crystal & symmetry & system & functional & RPBE ΔE$_{ads}$(*O) [eV] & RPBE ΔE$_{ads}$(*N) [eV] & ΔE_N* − ΔE_O* (RPBE) [eV] \\
\hline
GeHf$_2$Mn$_3$ & P6$_3$/mmc, hexagonal & (11$\bar{2}$0) slab & RPBE & -2.55 & -2.20 & 0.352 \\